Simulation summary

NH₃ + O → NH₂ + OH reaction with all species adsorbed on Rh(100); harmonic transition-state theory on RPBE//rev-vdW-DF2 (remark: the barrier may be too low, as DFT didn't follow the whole path); log10(kf/s⁻¹) at 200 °C, per site at unit coverages 6.7; log10(kf/s⁻¹) at 300 °C, per site at unit coverages 7.5; log10(kf/s⁻¹) at 400 °C, per site at unit coverages 8.0; log10 of the reverse reaction rate per site in s⁻¹ at unit coverages and 300 °C 7.5
adsorbed Ru(acac)2(CO)₂ → adsorbed Ru(acac)(CO)₂ + adsorbed acac on Ru(0001) pre-covered by C₂H₅ at 4.4 nm⁻², 1.59 nm² cell, acac: acetylacetonate; harmonic transition-state theory on r²SCAN+rVV10//rev-vdW-DF2 (remark: the same calculation in rev-vdW-DF2 missed its lab check on clean surfaces' barriers; the layer rearranges into a higher form than its reference, and a lower one may exist; the search may have missed a lower arrangement of the layer; a lower path may have been missed; may be too fast, as any rise to the separated fragments isn't counted); lg(k_fwd/s⁻¹) at 200 °C -3.8; lg(k_fwd/s⁻¹) at 300 °C -0.7; lg(k_fwd/s⁻¹) at 400 °C 1.6
the reaction AlCl3* → AlCl2* + Cl* on Al/Ru-terminated RuAl(110); harmonic transition-state theory on rev-vdW-DF2 (remark: this method missed its lab check on barriers; it probably has a faster way to split); lg(k_fwd/s⁻¹) at 200 °C 11.6; lg(k_fwd/s⁻¹) at 300 °C 11.8; lg(k_fwd/s⁻¹) at 400 °C 11.9; log10 of the reverse reaction rate per site in s⁻¹ at unit coverages and 300 °C 11.6; log10 of the reaction probability per gas-surface collision at 300 °C 0.0
reaction Ni(CH2CHCH2)(Cp)* → Ni(Cp)* + CH2CHCH2* on Al/Ni-terminated NiAl(110) precovered with 10.7 H per nm², 0.94 nm² of surface per periodic cell; harmonic transition-state theory on optB88-vdW//rev-vdW-DF2 (remark: the same calculation in rev-vdW-DF2 missed its lab check on clean surfaces' barriers; DFT didn't follow the whole path; may be too fast, as any rise to the separated fragments isn't counted); lg(k_fwd/s⁻¹) at 200 °C 4.0; lg(k_fwd/s⁻¹) at 300 °C 5.4; lg(k_fwd/s⁻¹) at 400 °C 6.5; log10 γ (reaction probability per gas-phase collision with the surface, no blocking by the layer, 300 °C) -5.9
reaction AlH3(N(CH3)3)* → AlH2(N(CH3)3)* + H* on Mo(110) precovered with 3.6 N(CH3)2 per nm², 1.12 nm² of surface per periodic cell; harmonic transition-state theory on r²SCAN+rVV10//rev-vdW-DF2 (remark: the same calculation in rev-vdW-DF2 missed its lab check on clean surfaces' barriers; the layer rearranges into a higher form than its reference, and a lower one may exist; it may split as it lands; may be too fast, as any rise to the separated fragments isn't counted); lg(k_fwd/s⁻¹) at 200 °C 12.8; lg(k_fwd/s⁻¹) at 300 °C 12.9; lg(k_fwd/s⁻¹) at 400 °C 12.9
elementary step Si(CH₃)₂(CHCH₂)* → Si(CH₃)(CHCH₂)* + CH₃* over Al/Cu-terminated η2-CuAl(001) with lattice axes ordered b < c < a; harmonic transition-state theory on RPBE//rev-vdW-DF2 (remark: the saddle has no imaginary mode on a rigid slab; the surface itself rearranges); lg(k_fwd/s⁻¹) at 200 °C 0.6; lg(k_fwd/s⁻¹) at 300 °C 2.8; lg(k_fwd/s⁻¹) at 400 °C 4.3; log10 of the reverse reaction rate per site in s⁻¹ at unit coverages and 300 °C 3.5
Ir–ring bond cleavage in Ir(cyclo[CCHCHCHCH])(CO)₂* on Ir(211) to give adsorbed Ir(CO)₂ and adsorbed cyclo[CCHCHCHCH]; harmonic transition-state theory on RPBE//rev-vdW-DF2 (remark: an adsorbate's ring lies on the surface, and has nearly left its metal; no saddle, and the path may rise further); lg(k_fwd/s⁻¹) at 200 °C 8.4; lg(k_fwd/s⁻¹) at 300 °C 9.1; lg(k_fwd/s⁻¹) at 400 °C 9.6
MoOCl₄* → MoCl₄* + O* on Cl-precovered, Si-terminated tetragonal MoSi₂(112) (6.5 Cl/nm²), 1.24 nm² of surface per periodic cell; harmonic transition-state theory on optB88-vdW//rev-vdW-DF2 (remark: the same calculation in rev-vdW-DF2 missed its lab check on clean surfaces' barriers; the surface itself rearranges; the layer rearranges into a higher form than its reference, and a lower one may exist; an adsorbed state may be short-lived; may include a further rebuilding of the surface; the barrier may be far too high, as the top wasn't joined to the reactant; no saddle, as the path falls straight to the products; may be too fast, as any rise to the separated fragments isn't counted); lg(k_fwd/s⁻¹) at 200 °C 4.1; lg(k_fwd/s⁻¹) at 300 °C 5.2; lg(k_fwd/s⁻¹) at 400 °C 6.0
reaction Pt(CH3)2(CO)2* → Pt(CH3)2(CO)* + CO* on Si-terminated PtSi(011) (axes b < a < c) precovered with 17.7 Pt per nm², 1.58 nm² of surface per periodic cell; harmonic transition-state theory on optB88-vdW//rev-vdW-DF2 (remark: the same calculation in rev-vdW-DF2 missed its lab check on clean surfaces' barriers; an adsorbed state may be short-lived; it may split as it lands; may be too fast, as any rise to the separated fragments isn't counted); lg(k_fwd/s⁻¹) at 200 °C 11.6; lg(k_fwd/s⁻¹) at 300 °C 11.8; lg(k_fwd/s⁻¹) at 400 °C 12.0
the reaction HfCpCl* → Hf(Cp)* + Cl* on Hf/N-terminated HfN(100); harmonic transition-state theory on RPBE//rev-vdW-DF2; lg(k_fwd/s⁻¹) at 200 °C 4.3; lg(k_fwd/s⁻¹) at 300 °C 5.8; lg(k_fwd/s⁻¹) at 400 °C 6.9; log10 of the reverse reaction rate per site in s⁻¹ at unit coverages and 300 °C 6.7
CHCCHCHO* → CHCHCCH* + O* on Pt(111); harmonic transition-state theory on rev-vdW-DF2 (remark: this method missed its lab check on barriers); lg(k_fwd/s⁻¹) at 200 °C -4.0; lg(k_fwd/s⁻¹) at 300 °C -1.0; lg(k_fwd/s⁻¹) at 400 °C 1.0; log10 of the reverse reaction rate per site in s⁻¹ at unit coverages and 300 °C 3.4
AlCl₂I* → AlCl₂* + I* over the clean Al-terminated D023-ZrAl₃(110) surface; harmonic transition-state theory on RPBE//rev-vdW-DF2 (remark: the saddle is mainly another motion than the bond's breaking); lg(k_fwd/s⁻¹) at 200 °C 12.3; lg(k_fwd/s⁻¹) at 300 °C 12.3; lg(k_fwd/s⁻¹) at 400 °C 12.3; log10 of the reverse reaction rate per site in s⁻¹ at unit coverages and 300 °C 9.6; log10 of the reaction probability per gas-surface collision at 300 °C 0.0
cleavage of CH₃CH₂CH₂CH₃* into CH₃CH₂CH₂CH₂* and H* on the Al/Cu-terminated (101) surface of θ-phase CuAl₂; harmonic transition-state theory on rev-vdW-DF2 (remark: this method missed its lab check on barriers); lg(k_fwd/s⁻¹) at 200 °C -3.6; lg(k_fwd/s⁻¹) at 300 °C -1.0; lg(k_fwd/s⁻¹) at 400 °C 0.9; log10 of the reverse reaction rate per site in s⁻¹ at unit coverages and 300 °C 0.8; log10 of the reaction probability per gas-surface collision at 300 °C -13.5